First-principles data

r2SCAN+rVV10 run on Li3TlF6 (Pna21, #33) finished: mean atomic volume = 10.8 Å³/atom
r2SCAN+rVV10 run on MgZn2S3 (Imm2, #44) finished: bulk modulus = 74 GPa
r2SCAN+rVV10 run on Ba4Bi2Te (I-42d) finished: shear modulus G = 18 GPa, E-modulus = 45 GPa
r²SCAN run on BaAgTiTaO6(211) slab (F-43m, #216) finished: E_surf = 0.95 J m⁻²
r2SCAN+U run on FeTi6SbO16 (C2/m, #12) finished: heat of formation = -2.89 eV per atom
GGA-PBEsol run on Ba2La2Ga9Al3Th2N18 (P1) finished: density ρ = 6.61 g cm⁻³
r²SCAN run on PmMgIr (P21/m, #11) finished: resistivity ρ at 300 K = 36.0 μΩ·cm
r2SCAN+rVV10 run on rock-salt PbPo(210) slab finished: E_surf = 0.39 J m⁻²